Within DD-RSH-CAM, interstitial Si in Ga7AlAs8 (F-43m) (an ordered alloy) is found to have a distance between Si and its nearest neighbor Ga in the +2 charge state of 2.64 angstrom and a distance between Si and its nearest neighbor Ga in the 0 charge state of 2.27 angstrom.